Computed values

- ordered Ge<sub>0.875</sub>Si<sub>0.125</sub> (P3m1), biaxial ε<sub>∥</sub> = -0.5%, (0001) plane: GGA-PBE strain energy 0.476 meV per atom, mean biaxial stress (tension positive) -0.802 GPa